According to PBE+U, the Gd-Ni-Ga compound GdNi<sub>2</sub>Ga<sub>9</sub> in P6/mmm has an E<sub>form</sub> of -0.25 eV/atom.
Measurements on SrF2 (Fm-3m) find a formation enthalpy of -4.208 eV/atom (298 K). According to SevenNet-0 (machine-learned potential), cotunnite SrF<sub>2</sub> has an E<sub>form</sub> of -3.88 eV/atom.
According to GGA-PBEsol, VNbC<sub>2</sub> (vanadium niobium carbide) in P-6 (remark: doubtful: it includes the strain energy of another functional's geometry) has an E<sub>form</sub> of -0.01 eV/atom.
At the MACE-MPA-0 (machine-learned potential) level, the Ni-Cu compound NiCu in Fdd2 shows an E<sub>form</sub> of 0.04 eV/atom.
At the SevenNet-l3i5 (machine-learned potential) level, RuPtNi<sub>2</sub>Si<sub>4</sub> (ruthenium platinum nickel silicide) in Pm shows an E<sub>form</sub> of -0.60 eV/atom.
According to GGA-PBEsol, Sc2YN3 in I4/mmm has an E<sub>form</sub> of -1.96 eV/atom.
At the GGA-PBE level, Ba<sub>3</sub>Pb<sub>3</sub>Ta<sub>4</sub>S<sub>16</sub> (barium lead tantalum sulfide) in C2/m (remark: doubtful: it includes the strain energy of another functional's geometry) shows an E<sub>form</sub> of -1.07 eV/atom.
At the GGA-PBE level, HfNbTiN<sub>3</sub> (hafnium niobium titanium nitride) in Imm2 (remark: doubtful: it includes the strain energy of another functional's geometry) shows an E<sub>form</sub> of -1.60 eV/atom.
According to PET-MAD-S 1.6+D3(BJ) (machine-learned potential), TaNbP2 in Cc has an E<sub>form</sub> of -1.11 eV/atom.
At the r²SCAN level, InGaPAs in R3m shows an E<sub>form</sub> of -0.41 eV/atom.
According to PET-OMat-S (machine-learned potential), Si<sub>4</sub>C<sub>3</sub>Ge in R3m (remark: doubtful: it includes the strain energy of another functional's geometry) has an E<sub>form</sub> of 0.04 eV/atom.
According to GGA-PBE, La3InC in Pm-3m has an E<sub>form</sub> of -0.36 eV/atom.